Ru2HfSi in Fm-3m by r²SCAN -> nearest neighbours (Ru–Hf) 2.66 Å, nearest neighbours (Ru–Si) 2.66 Å
Rb4IrO4 in I4/m by r²SCAN -> nearest neighbours (Ir–O) 1.92 Å, nearest neighbours (Rb–O) 2.72 Å
V2InSn2 in Cmce by r²SCAN -> nearest neighbours (V–Sn) 2.72 Å, nearest neighbours (V–In) 2.84 Å
Zr4RuBi2 in I4/mcm by r²SCAN -> nearest neighbours (Ru–Ru) 2.73 Å, nearest neighbours (Zr–Ru) 2.77 Å, nearest neighbours (Zr–Bi) 3.06 Å